As2BiS4 in P1, Bi-site Te (site 1 of 2), 1 in 4 by r2SCAN → a 7.033 Å, length of lattice vector b 7.637 Å, c 8.362 Å, mean dopant–neighbour distance over the 6 closest atoms 3.001 Å, lattice volume change on a per-atom basis 4.365 %
InAlCl6 in C2 by HSE06+D3 → a 6.229 Å, length of lattice vector b 10.78 Å, c 6.400 Å, density 2.892 g/cm³, average nearest-neighbor distance 2.354 Å, angle β between the conventional lattice vectors a and c 108.7 deg
Cu2H2NaO10Se2 in C2/m by r2SCAN → a 9.380 Å, length of lattice vector b 6.237 Å, c 7.756 Å
BSeTa in R-3m by r²SCAN+D3(BJ) → a 3.241 Å, c 29.50 Å, density 10.05 g/cm³, average nearest-neighbor distance 2.288 Å, average spacing between neighboring layers 9.833 Å